Calculated properties

compound & space group & system & functional & formation enthalpy [eV] \\
\hline
C$_3$Si$_7$ & I$\bar{4}$m2, no. 119 & neutral vacant C site (site 2 of 2), 50-atom cell, C-rich & DFT (PBEsol) & 3.39 \\